First-principles data

Crystal	Symmetry	Functional	Density of states within about 0.4 eV of the Fermi energy [states/eV per atom]
TaB	Cmcm	HSE06	0.178